Relaxed structures from a DFT study of Cr at the Σ5 (310)[001] symmetric tilt grain boundary in fcc Cu

They can include metastable forms and reference structures, such as a clean host or a free molecule. Learned potentials proposed many of the starting structures, and made any amorphous part.

A periodic cell (CrCu159, net moment 4.3 μB), relaxed in r2SCAN with the first 24 atoms held:
160
Lattice="7.1513 5.6536 0 -7.1513 5.6536 0 0 0 23.2678" pbc="T T T"
Cu 0.894 0.896 0
Cu -4.469 4.713 0
Cu -0.894 4.713 0
Cu 2.682 4.714 0
Cu -2.682 6.549 0
Cu 0.894 6.549 0
Cu 4.47 6.549 0
Cu -0.894 10.367 0
Cu -2.681 3.13 1.147
Cu 0.894 3.131 1.147
Cu -2.682 8.784 1.147
Cu 0.894 8.784 1.147
Cu -0.894 1.404 1.563
Cu -4.469 7.059 1.563
Cu -0.894 7.058 1.563
Cu 2.682 7.058 1.563
Cu -0.894 1.404 21.704
Cu -4.469 7.059 21.704
Cu -0.894 7.058 21.704
Cu 2.682 7.058 21.704
Cu -2.681 3.13 22.12
Cu 0.894 3.131 22.12
Cu -2.682 8.784 22.12
Cu 0.894 8.784 22.12
Cu -6.256 5.358 2.097
Cu -2.682 5.358 2.098
Cu 0.893 5.358 2.098
Cu 4.47 5.357 2.097
Cu -4.469 3.697 2.703
Cu -0.893 3.697 2.703
Cu 2.681 3.697 2.704
Cu -0.892 9.351 2.703
Cu 0.894 1.957 3.288
Cu -2.681 7.61 3.289
Cu 0.894 7.611 3.288
Cu 4.47 7.61 3.287
Cu -4.467 5.934 3.826
Cu -0.894 5.934 3.826
Cu 2.682 5.935 3.824
Cu 6.259 5.935 3.824
Cu -2.681 4.243 4.387
Cu 0.893 4.244 4.388
Cu 4.471 4.243 4.383
Cu 0.897 9.898 4.388
Cu -0.893 2.545 4.967
Cu 2.684 2.544 4.968
Cu -0.891 8.198 4.968
Cu 2.686 8.199 4.967
Cu 0.896 0.846 5.533
Cu -2.68 6.497 5.537
Cu 0.894 6.5 5.533
Cu 4.471 6.498 5.532
Cu -4.462 4.812 6.091
Cu -0.896 4.812 6.091
Cu 2.687 4.811 6.082
Cu -0.893 10.465 6.082
Cu -2.68 3.115 6.657
Cu 0.893 3.113 6.651
Cu -2.679 8.764 6.65
Cu 0.899 8.767 6.65
Cu -0.897 1.411 7.229
Cu -4.461 7.068 7.237
Cu -0.895 7.068 7.237
Cu 2.692 7.065 7.229
Cu -6.253 5.377 7.784
Cu -2.679 5.383 7.814
Cu 0.896 5.377 7.785
Cu 4.473 5.369 7.8
Cu -4.458 3.698 8.338
Cu -0.897 3.698 8.339
Cu 2.688 3.701 8.326
Cu -0.892 9.355 8.325
Cu 0.889 1.956 8.901
Cu -2.678 7.631 8.938
Cu 0.907 7.61 8.901
Cu 4.473 7.608 8.923
Cu 2.689 5.943 9.516
Cu 6.257 5.942 9.516
Cu -4.469 5.962 9.536
Cu -0.886 5.962 9.536
Cu 0.89 4.265 10.029
Cu 0.908 9.919 10.029
Cu -2.677 4.237 10.078
Cu 4.474 4.246 10.096
Cu -0.877 2.502 10.482
Cu 2.633 2.563 10.475
Cu -0.835 8.218 10.475
Cu 2.674 8.157 10.482
Cu 0.939 0.945 11.633
Cu -4.498 4.707 11.631
Cu -0.854 4.705 11.632
Cu 2.653 4.785 11.632
Cr -2.675 6.639 11.634
Cu 0.857 6.599 11.632
Cu 4.473 6.592 11.632
Cu -0.855 10.44 11.632
Cu -0.876 2.503 12.784
Cu 2.634 2.565 12.792
Cu -0.834 8.219 12.793
Cu 2.674 8.157 12.785
Cu -2.676 4.236 13.186
Cu 4.475 4.246 13.168
Cu 0.89 4.266 13.235
Cu 0.909 9.919 13.234
Cu 2.69 5.942 13.749
Cu 6.258 5.942 13.75
Cu -4.468 5.961 13.729
Cu -0.886 5.961 13.729
Cu -2.676 7.632 14.328
Cu 4.475 7.609 14.341
Cu 0.891 1.957 14.365
Cu 0.908 7.611 14.365
Cu -4.458 3.699 14.927
Cu -0.897 3.699 14.927
Cu 2.688 3.702 14.942
Cu -0.892 9.356 14.941
Cu -6.251 5.377 15.48
Cu -2.677 5.383 15.451
Cu 0.896 5.377 15.481
Cu 4.474 5.369 15.465
Cu -0.896 1.412 16.036
Cu -4.461 7.068 16.029
Cu -0.895 7.068 16.029
Cu 2.692 7.065 16.036
Cu -2.678 3.115 16.609
Cu 0.895 3.113 16.615
Cu -2.678 8.764 16.615
Cu 0.9 8.767 16.615
Cu -4.462 4.813 17.176
Cu -0.896 4.813 17.176
Cu 2.687 4.812 17.185
Cu -0.894 10.465 17.184
Cu 0.898 0.846 17.732
Cu -2.679 6.497 17.728
Cu 0.896 6.5 17.733
Cu 4.473 6.498 17.733
Cu -0.893 2.546 18.3
Cu 2.683 2.544 18.298
Cu -0.892 8.198 18.298
Cu 2.685 8.199 18.299
Cu -2.68 4.243 18.88
Cu 0.894 4.245 18.879
Cu 4.471 4.244 18.883
Cu 0.897 9.898 18.879
Cu -4.467 5.934 19.441
Cu -0.894 5.934 19.441
Cu 2.682 5.935 19.443
Cu 6.26 5.935 19.443
Cu 0.895 1.957 19.979
Cu -2.68 7.61 19.977
Cu 0.895 7.611 19.978
Cu 4.471 7.61 19.979
Cu -4.469 3.697 20.565
Cu -0.894 3.697 20.565
Cu 2.681 3.697 20.564
Cu -0.893 9.351 20.564
Cu -6.256 5.358 21.169
Cu -2.681 5.358 21.169
Cu 0.895 5.358 21.169
Cu 4.471 5.358 21.169

A periodic cell (CrCu159, net moment 4.1 μB), relaxed in r2SCAN with the first 24 atoms held:
160
Lattice="7.1513 5.6536 0 -7.1513 5.6536 0 0 0 23.2678" pbc="T T T"
Cu 0.894 0.896 0
Cu -4.469 4.713 0
Cu -0.894 4.713 0
Cu 2.682 4.714 0
Cu -2.682 6.549 0
Cu 0.894 6.549 0
Cu 4.47 6.549 0
Cu -0.894 10.367 0
Cu -2.681 3.13 1.147
Cu 0.894 3.131 1.147
Cu -2.682 8.784 1.147
Cu 0.894 8.784 1.147
Cu -0.894 1.404 1.563
Cu -4.469 7.059 1.563
Cu -0.894 7.058 1.563
Cu 2.682 7.058 1.563
Cu -0.894 1.404 21.704
Cu -4.469 7.059 21.704
Cu -0.894 7.058 21.704
Cu 2.682 7.058 21.704
Cu -2.681 3.13 22.12
Cu 0.894 3.131 22.12
Cu -2.682 8.784 22.12
Cu 0.894 8.784 22.12
Cu -6.258 5.354 2.096
Cu -2.681 5.354 2.095
Cu 0.895 5.355 2.096
Cu 4.47 5.354 2.098
Cu -4.469 3.692 2.702
Cu -0.893 3.692 2.702
Cu 2.683 3.691 2.704
Cu -0.894 9.344 2.703
Cu 0.894 1.949 3.286
Cu -2.681 7.601 3.286
Cu 0.894 7.603 3.287
Cu 4.47 7.602 3.282
Cu -4.468 5.926 3.823
Cu -0.893 5.925 3.823
Cu 2.682 5.923 3.824
Cu 6.259 5.923 3.823
Cu -2.681 4.232 4.383
Cu 0.895 4.232 4.384
Cu 4.471 4.227 4.387
Cu 0.895 9.886 4.384
Cu -0.897 2.529 4.96
Cu 2.686 2.531 4.967
Cu -0.894 8.184 4.967
Cu 2.689 8.183 4.96
Cu 0.894 0.829 5.529
Cu -2.68 6.484 5.531
Cu 0.895 6.483 5.529
Cu 4.471 6.477 5.525
Cu -4.462 4.793 6.082
Cu -0.896 4.792 6.082
Cu 2.688 4.79 6.086
Cu -0.895 10.444 6.085
Cu 0.888 3.092 6.637
Cu 0.905 8.746 6.636
Cu -2.68 3.086 6.651
Cu -2.68 8.745 6.667
Cu -0.903 1.388 7.223
Cu -4.461 7.046 7.228
Cu -0.896 7.046 7.228
Cu 2.698 7.042 7.223
Cu -6.25 5.35 7.777
Cu -2.678 5.348 7.792
Cu 0.893 5.35 7.777
Cu 4.472 5.348 7.81
Cu -4.453 3.67 8.332
Cu -0.903 3.669 8.332
Cu 2.677 3.669 8.331
Cu -0.882 9.322 8.33
Cu 0.884 1.94 8.874
Cu -2.678 7.574 8.948
Cu 0.912 7.594 8.873
Cu 4.473 7.577 8.945
Cu -4.47 5.923 9.506
Cu -0.884 5.923 9.507
Cu 2.656 5.939 9.515
Cu 6.29 5.939 9.515
Cu 0.887 4.23 10.031
Cu 0.909 9.885 10.031
Cu -2.677 4.227 10.078
Cr 4.474 4.188 10.22
Cu -0.869 2.502 10.492
Cu 2.589 2.469 10.485
Cu -0.791 8.123 10.485
Cu 2.664 8.157 10.492
Cu -4.481 4.771 11.625
Cu -0.872 4.769 11.625
Cu -2.676 6.629 11.591
Cu 0.925 0.985 11.737
Cu 2.569 4.817 11.665
Cu 0.873 6.638 11.736
Cu 4.473 6.601 11.659
Cu -0.771 10.473 11.665
Cu -0.9 2.549 12.79
Cu 2.72 2.587 12.774
Cu -0.92 8.241 12.774
Cu 2.699 8.203 12.79
Cu -2.676 4.279 13.185
Cu 4.475 4.329 13.159
Cu 0.866 4.265 13.254
Cu 0.933 9.92 13.253
Cu -4.447 5.99 13.724
Cu -0.907 5.99 13.723
Cu 2.672 5.981 13.762
Cu 6.275 5.981 13.763
Cu 0.913 1.983 14.337
Cu 0.885 7.637 14.337
Cu 4.475 7.634 14.353
Cu -2.676 7.658 14.351
Cu -4.449 3.72 14.94
Cu -0.906 3.72 14.94
Cu 2.693 3.728 14.932
Cu -0.896 9.382 14.932
Cu -6.241 5.401 15.478
Cu -2.678 5.403 15.461
Cu 0.887 5.401 15.478
Cu 4.473 5.397 15.47
Cu -0.886 1.434 16.035
Cu -4.461 7.09 16.03
Cu -0.894 7.09 16.03
Cu 2.681 7.088 16.035
Cu -2.678 3.129 16.621
Cu 0.897 3.13 16.608
Cu -2.678 8.788 16.617
Cu 0.897 8.784 16.608
Cu -4.463 4.83 17.181
Cu -0.896 4.83 17.181
Cu 2.682 4.83 17.18
Cu -0.889 10.483 17.18
Cu 0.901 0.861 17.733
Cu -2.679 6.514 17.731
Cu 0.894 6.515 17.733
Cu 4.473 6.513 17.732
Cu -0.89 2.558 18.301
Cu 2.684 2.559 18.299
Cu -0.892 8.213 18.299
Cu 2.682 8.211 18.301
Cu -2.68 4.255 18.883
Cu 0.894 4.254 18.878
Cu 4.471 4.256 18.88
Cu 0.897 9.908 18.878
Cu -4.468 5.944 19.443
Cu -0.893 5.944 19.443
Cu 2.682 5.944 19.441
Cu 6.26 5.944 19.441
Cu 0.896 1.964 19.979
Cu -2.68 7.618 19.978
Cu 0.894 7.618 19.979
Cu 4.471 7.617 19.979
Cu -4.47 3.703 20.567
Cu -0.893 3.703 20.566
Cu 2.682 3.703 20.565
Cu -0.893 9.357 20.565
Cu -6.256 5.361 21.169
Cu -2.68 5.361 21.17
Cu 0.895 5.361 21.168
Cu 4.471 5.361 21.168

A periodic cell (CrCu159, net moment 4 μB), relaxed in r2SCAN with the first 24 atoms held:
160
Lattice="7.1513 5.6536 0 -7.1513 5.6536 0 0 0 23.2678" pbc="T T T"
Cu 0.894 0.896 0
Cu -4.469 4.713 0
Cu -0.894 4.713 0
Cu 2.682 4.714 0
Cu -2.682 6.549 0
Cu 0.894 6.549 0
Cu 4.47 6.549 0
Cu -0.894 10.367 0
Cu -2.681 3.13 1.147
Cu 0.894 3.131 1.147
Cu -2.682 8.784 1.147
Cu 0.894 8.784 1.147
Cu -0.894 1.404 1.563
Cu -4.469 7.059 1.563
Cu -0.894 7.058 1.563
Cu 2.682 7.058 1.563
Cu -0.894 1.404 21.704
Cu -4.469 7.059 21.704
Cu -0.894 7.058 21.704
Cu 2.682 7.058 21.704
Cu -2.681 3.13 22.12
Cu 0.894 3.131 22.12
Cu -2.682 8.784 22.12
Cu 0.894 8.784 22.12
Cu -6.254 5.359 2.095
Cu -2.679 5.357 2.098
Cu 0.891 5.357 2.098
Cu 4.467 5.359 2.095
Cu -4.466 3.698 2.702
Cu -0.893 3.694 2.706
Cu 2.679 3.699 2.703
Cu -0.893 9.357 2.692
Cu 0.893 1.956 3.288
Cu -2.682 7.612 3.286
Cu 0.895 7.612 3.286
Cu 4.471 7.609 3.288
Cu -4.465 5.935 3.824
Cu -0.893 5.933 3.828
Cu 2.679 5.935 3.824
Cu 6.259 5.937 3.823
Cu -2.676 4.241 4.392
Cu 0.89 4.241 4.392
Cu 4.47 4.248 4.377
Cu 0.896 9.901 4.377
Cu -0.892 2.541 4.976
Cu 2.681 2.545 4.964
Cu -0.891 8.208 4.951
Cu 2.686 8.199 4.964
Cu 0.899 0.844 5.534
Cu -2.678 6.502 5.529
Cu 0.893 6.501 5.529
Cu 4.467 6.498 5.534
Cu -4.461 4.811 6.081
Cu -0.892 4.807 6.101
Cu 2.679 4.811 6.081
Cu -0.891 10.47 6.08
Cu -2.686 8.781 6.635
Cu 0.902 8.781 6.635
Cu -2.681 3.102 6.662
Cu 0.897 3.102 6.662
Cu -0.89 1.399 7.239
Cu -4.457 7.069 7.232
Cu -0.891 7.089 7.205
Cu 2.676 7.069 7.233
Cu -6.235 5.379 7.795
Cu -2.675 5.374 7.792
Cu 0.892 5.374 7.793
Cu 4.453 5.379 7.795
Cu -4.453 3.708 8.34
Cu -0.89 3.66 8.342
Cu 2.673 3.708 8.341
Cu -0.89 9.376 8.319
Cu 0.924 1.936 8.941
Cu 4.447 7.59 8.941
Cu -2.674 7.675 8.887
Cu 0.895 7.674 8.889
Cu -4.401 5.957 9.536
Cu 2.621 5.958 9.536
Cu 6.262 5.952 9.509
Cr -0.89 5.973 9.597
Cu -2.691 4.188 10.094
Cu 0.912 4.187 10.095
Cu 4.461 4.308 10.068
Cu 0.912 9.96 10.067
Cu -0.889 2.496 10.492
Cu 2.744 2.522 10.497
Cu 2.63 8.175 10.498
Cu -0.89 8.29 10.494
Cu 0.938 0.964 11.617
Cu -4.453 4.767 11.644
Cu 2.675 4.769 11.645
Cu 4.436 6.618 11.62
Cu -0.888 10.492 11.647
Cu -0.888 4.682 11.694
Cu -2.648 6.588 11.695
Cu 0.87 6.591 11.693
Cu -0.887 2.475 12.796
Cu 2.688 2.528 12.792
Cu -0.889 8.197 12.784
Cu 2.686 8.18 12.793
Cu -2.684 4.237 13.225
Cu 0.907 4.238 13.226
Cu 4.474 4.259 13.2
Cu 0.9 9.912 13.2
Cu -4.462 5.953 13.748
Cu -0.89 5.957 13.74
Cu 2.683 5.952 13.749
Cu 6.262 5.936 13.78
Cu -2.674 7.617 14.349
Cu 0.897 7.616 14.348
Cu 0.904 1.952 14.356
Cu 4.471 7.606 14.355
Cu -4.469 3.697 14.938
Cu -0.89 3.694 14.927
Cu 2.69 3.697 14.938
Cu -0.89 9.346 14.936
Cu -6.25 5.371 15.477
Cu -2.676 5.375 15.472
Cu 0.896 5.375 15.472
Cu 4.47 5.371 15.477
Cu -0.89 1.413 16.042
Cu -4.463 7.065 16.038
Cu -0.89 7.064 16.035
Cu 2.683 7.066 16.038
Cu -2.678 3.11 16.614
Cu 0.897 3.111 16.615
Cu -2.677 8.763 16.617
Cu 0.896 8.763 16.617
Cu -4.466 4.81 17.183
Cu -0.892 4.808 17.18
Cu 2.682 4.81 17.183
Cu -0.891 10.463 17.183
Cu 0.898 0.843 17.736
Cu -2.678 6.496 17.734
Cu 0.895 6.496 17.734
Cu 4.471 6.497 17.736
Cu -0.892 2.543 18.303
Cu 2.684 2.543 18.302
Cu -0.892 8.196 18.301
Cu 2.683 8.197 18.302
Cu -2.68 4.241 18.881
Cu 0.895 4.242 18.881
Cu 4.471 4.242 18.882
Cu 0.896 9.896 18.882
Cu -4.467 5.933 19.444
Cu -0.893 5.932 19.443
Cu 2.682 5.933 19.443
Cu 6.259 5.933 19.443
Cu 0.895 1.956 19.98
Cu -2.68 7.609 19.98
Cu 0.895 7.61 19.98
Cu 4.47 7.61 19.98
Cu -4.469 3.697 20.566
Cu -0.894 3.697 20.566
Cu 2.682 3.697 20.565
Cu -0.894 9.35 20.564
Cu -6.256 5.358 21.17
Cu -2.68 5.357 21.17
Cu 0.895 5.358 21.17
Cu 4.471 5.358 21.169

A periodic cell (CrCu159, net moment 3.9 μB), relaxed in r2SCAN with the first 24 atoms held:
160
Lattice="7.1513 5.6536 0 -7.1513 5.6536 0 0 0 23.2678" pbc="T T T"
Cu 0.894 0.896 0
Cu -4.469 4.713 0
Cu -0.894 4.713 0
Cu 2.682 4.714 0
Cu -2.682 6.549 0
Cu 0.894 6.549 0
Cu 4.47 6.549 0
Cu -0.894 10.367 0
Cu -2.681 3.13 1.147
Cu 0.894 3.131 1.147
Cu -2.682 8.784 1.147
Cu 0.894 8.784 1.147
Cu -0.894 1.404 1.563
Cu -4.469 7.059 1.563
Cu -0.894 7.058 1.563
Cu 2.682 7.058 1.563
Cu -0.894 1.404 21.704
Cu -4.469 7.059 21.704
Cu -0.894 7.058 21.704
Cu 2.682 7.058 21.704
Cu -2.681 3.13 22.12
Cu 0.894 3.131 22.12
Cu -2.682 8.784 22.12
Cu 0.894 8.784 22.12
Cu -6.257 5.357 2.097
Cu -2.681 5.357 2.097
Cu 0.894 5.358 2.097
Cu 4.47 5.356 2.092
Cu -4.468 3.697 2.703
Cu -0.894 3.697 2.704
Cu 2.682 3.696 2.702
Cu -0.893 9.349 2.701
Cu 0.893 1.955 3.286
Cu -2.681 7.607 3.288
Cu 0.896 7.609 3.286
Cu 4.47 7.609 3.289
Cu -4.468 5.934 3.826
Cu -0.893 5.934 3.826
Cu 2.687 5.931 3.822
Cu 6.255 5.93 3.822
Cu -2.681 4.243 4.389
Cu 0.896 4.241 4.383
Cu 4.471 4.24 4.379
Cu 0.894 9.894 4.383
Cu -0.894 2.54 4.966
Cu 2.683 2.543 4.964
Cu -0.891 8.197 4.964
Cu 2.687 8.195 4.966
Cu 0.885 0.84 5.525
Cu -2.681 6.5 5.54
Cu 0.906 6.494 5.525
Cu 4.471 6.488 5.535
Cu -4.47 4.807 6.082
Cu -0.888 4.806 6.082
Cu 2.686 4.808 6.088
Cu -0.893 10.461 6.088
Cu -2.68 3.099 6.65
Cu 0.892 3.111 6.647
Cu -2.68 8.772 6.649
Cu 0.899 8.765 6.647
Cu -0.897 1.409 7.237
Cu -4.483 7.062 7.219
Cu -0.874 7.062 7.219
Cu 2.691 7.063 7.237
Cu -6.258 5.378 7.79
Cu -2.678 5.352 7.783
Cu 0.901 5.378 7.789
Cu 4.472 5.367 7.815
Cu -4.468 3.7 8.336
Cu -0.887 3.7 8.336
Cu 2.668 3.712 8.347
Cu -0.872 9.366 8.348
Cu 0.888 1.968 8.908
Cu 0.907 7.623 8.908
Cu 4.473 7.621 8.93
Cr -2.677 7.599 8.991
Cu -4.525 5.942 9.539
Cu -0.828 5.942 9.541
Cu 2.68 5.963 9.54
Cu 6.267 5.962 9.54
Cu -2.677 4.292 10.057
Cu 0.898 4.257 10.073
Cu 4.474 4.28 10.104
Cu 0.899 9.912 10.074
Cu -0.892 2.539 10.489
Cu 2.608 2.535 10.527
Cu -0.809 8.19 10.528
Cu 2.688 8.194 10.489
Cu -4.462 4.768 11.643
Cu -0.891 4.768 11.643
Cu 2.682 4.772 11.646
Cu 4.473 6.61 11.638
Cu -0.883 10.426 11.647
Cu 0.887 0.944 11.673
Cu -2.677 6.612 11.654
Cu 0.91 6.6 11.676
Cu -0.891 2.531 12.786
Cu 2.703 2.531 12.81
Cu -0.904 8.186 12.811
Cu 2.69 8.185 12.786
Cu -2.676 4.251 13.209
Cu 0.899 4.252 13.206
Cu 4.475 4.265 13.21
Cu 0.9 9.905 13.206
Cu -4.463 5.951 13.75
Cu -0.892 5.952 13.749
Cu 2.685 5.958 13.746
Cu 6.263 5.957 13.747
Cu 0.9 1.962 14.346
Cu 0.898 7.616 14.346
Cu 4.475 7.616 14.348
Cu -2.677 7.616 14.368
Cu -4.465 3.699 14.934
Cu -0.889 3.7 14.934
Cu 2.687 3.707 14.941
Cu -0.89 9.36 14.941
Cu -6.252 5.378 15.472
Cu -2.677 5.375 15.473
Cu 0.897 5.378 15.471
Cu 4.474 5.38 15.475
Cu -0.889 1.415 16.034
Cu -4.468 7.07 16.038
Cu -0.888 7.07 16.037
Cu 2.685 7.069 16.034
Cu -2.678 3.113 16.614
Cu 0.897 3.114 16.614
Cu -2.678 8.77 16.622
Cu 0.898 8.768 16.614
Cu -4.466 4.813 17.181
Cu -0.892 4.813 17.181
Cu 2.683 4.814 17.185
Cu -0.891 10.468 17.185
Cu 0.897 0.846 17.734
Cu -2.679 6.5 17.733
Cu 0.897 6.5 17.733
Cu 4.473 6.5 17.735
Cu -0.892 2.545 18.3
Cu 2.683 2.546 18.302
Cu -0.891 8.2 18.302
Cu 2.684 8.199 18.3
Cu -2.68 4.244 18.881
Cu 0.894 4.244 18.881
Cu 4.471 4.245 18.884
Cu 0.897 9.898 18.881
Cu -4.468 5.935 19.443
Cu -0.893 5.935 19.442
Cu 2.683 5.935 19.444
Cu 6.259 5.935 19.444
Cu 0.895 1.957 19.979
Cu -2.68 7.611 19.979
Cu 0.895 7.611 19.979
Cu 4.471 7.611 19.98
Cu -4.469 3.697 20.565
Cu -0.894 3.697 20.565
Cu 2.681 3.698 20.566
Cu -0.893 9.352 20.566
Cu -6.255 5.358 21.17
Cu -2.681 5.358 21.169
Cu 0.894 5.359 21.169
Cu 4.471 5.358 21.171

A periodic cell (CrCu159, net moment 4 μB), relaxed in r2SCAN with the first 24 atoms held:
160
Lattice="7.1513 5.6536 0 -7.1513 5.6536 0 0 0 23.2678" pbc="T T T"
Cu 0.894 0.896 0
Cu -4.469 4.713 0
Cu -0.894 4.713 0
Cu 2.682 4.714 0
Cu -2.682 6.549 0
Cu 0.894 6.549 0
Cu 4.47 6.549 0
Cu -0.894 10.367 0
Cu -2.681 3.13 1.147
Cu 0.894 3.131 1.147
Cu -2.682 8.784 1.147
Cu 0.894 8.784 1.147
Cu -0.894 1.404 1.563
Cu -4.469 7.059 1.563
Cu -0.894 7.058 1.563
Cu 2.682 7.058 1.563
Cu -0.894 1.404 21.704
Cu -4.469 7.059 21.704
Cu -0.894 7.058 21.704
Cu 2.682 7.058 21.704
Cu -2.681 3.13 22.12
Cu 0.894 3.131 22.12
Cu -2.682 8.784 22.12
Cu 0.894 8.784 22.12
Cu -6.256 5.356 2.095
Cu -2.679 5.356 2.097
Cu 0.892 5.357 2.097
Cu 4.468 5.355 2.095
Cu -4.468 3.695 2.701
Cu -0.893 3.694 2.706
Cu 2.681 3.695 2.702
Cu -0.893 9.347 2.704
Cu 0.892 1.952 3.284
Cu -2.68 7.608 3.289
Cu 0.892 7.608 3.289
Cu 4.473 7.606 3.284
Cu -4.467 5.93 3.822
Cu -0.893 5.931 3.829
Cu 2.681 5.93 3.823
Cu 6.258 5.934 3.813
Cu -2.68 4.237 4.387
Cu 0.894 4.236 4.387
Cu 4.468 4.241 4.38
Cu 0.898 9.894 4.38
Cu -0.892 2.531 4.972
Cu 2.676 2.537 4.958
Cu -0.892 8.196 4.978
Cu 2.692 8.191 4.958
Cu 0.9 0.843 5.532
Cu -2.683 6.488 5.532
Cu 0.897 6.488 5.532
Cu 4.466 6.497 5.532
Cu -4.466 4.806 6.087
Cu -0.891 4.791 6.085
Cu 2.683 4.805 6.086
Cu -0.892 10.479 6.061
Cu -2.699 8.757 6.633
Cu 0.914 8.757 6.634
Cu -2.685 3.104 6.659
Cu 0.9 3.103 6.659
Cu -0.891 1.4 7.247
Cu -0.891 7.029 7.225
Cu -4.459 7.07 7.237
Cu 2.677 7.07 7.237
Cu -6.231 5.397 7.801
Cu -2.691 5.363 7.799
Cu 0.91 5.363 7.798
Cu 4.448 5.398 7.8
Cu -4.483 3.695 8.348
Cu -0.89 3.697 8.335
Cu 2.703 3.695 8.349
Cr -0.892 9.348 8.359
Cu 0.897 1.971 8.929
Cu -2.697 7.583 8.948
Cu 0.916 7.583 8.949
Cu 4.473 7.626 8.93
Cu -4.483 5.949 9.545
Cu -0.889 5.944 9.514
Cu 2.703 5.949 9.547
Cu 6.261 5.986 9.568
Cu 4.453 4.245 10.115
Cu -2.68 4.265 10.066
Cu 0.901 4.264 10.065
Cu 0.919 9.9 10.114
Cu 2.671 2.526 10.502
Cu -0.89 2.561 10.497
Cu -0.89 8.124 10.537
Cu 2.702 8.181 10.503
Cu -0.888 4.791 11.637
Cu -0.889 10.4 11.635
Cu 0.892 0.947 11.653
Cu -4.442 4.774 11.655
Cu 2.663 4.772 11.655
Cu -2.689 6.613 11.675
Cu 0.91 6.614 11.673
Cu 4.479 6.6 11.652
Cu -0.889 2.536 12.789
Cu 2.677 2.538 12.796
Cu -0.888 8.195 12.82
Cu 2.697 8.192 12.796
Cu -2.665 4.261 13.217
Cu 0.887 4.26 13.218
Cu 4.469 4.262 13.204
Cu 0.906 9.916 13.205
Cu -4.464 5.962 13.75
Cu -0.89 5.964 13.748
Cu 2.685 5.962 13.749
Cu 6.261 5.956 13.732
Cu 0.894 1.965 14.352
Cu -2.683 7.624 14.352
Cu 0.906 7.624 14.352
Cu 4.479 7.619 14.352
Cu -4.462 3.709 14.937
Cu -0.89 3.705 14.939
Cu 2.682 3.708 14.937
Cu -0.89 9.368 14.941
Cu -6.253 5.382 15.471
Cu -2.676 5.385 15.475
Cu 0.897 5.385 15.475
Cu 4.473 5.382 15.471
Cu -0.89 1.416 16.033
Cu -4.468 7.074 16.036
Cu -0.89 7.077 16.035
Cu 2.688 7.074 16.037
Cu -2.677 3.118 16.617
Cu 0.896 3.118 16.617
Cu -2.679 8.772 16.615
Cu 0.899 8.772 16.616
Cu -4.466 4.818 17.182
Cu -0.892 4.818 17.183
Cu 2.683 4.818 17.183
Cu -0.891 10.471 17.184
Cu 0.897 0.849 17.734
Cu -2.679 6.504 17.734
Cu 0.897 6.504 17.734
Cu 4.473 6.502 17.734
Cu -0.892 2.548 18.3
Cu 2.683 2.549 18.302
Cu -0.892 8.203 18.301
Cu 2.684 8.203 18.302
Cu -2.68 4.247 18.882
Cu 0.895 4.247 18.882
Cu 4.471 4.247 18.881
Cu 0.896 9.9 18.881
Cu -4.468 5.937 19.444
Cu -0.892 5.938 19.442
Cu 2.683 5.937 19.443
Cu 6.259 5.937 19.443
Cu 0.895 1.959 19.979
Cu -2.68 7.613 19.98
Cu 0.895 7.613 19.98
Cu 4.471 7.613 19.979
Cu -4.469 3.699 20.567
Cu -0.894 3.699 20.565
Cu 2.682 3.699 20.566
Cu -0.894 9.353 20.566
Cu -6.256 5.359 21.17
Cu -2.68 5.359 21.17
Cu 0.895 5.359 21.17
Cu 4.471 5.359 21.169
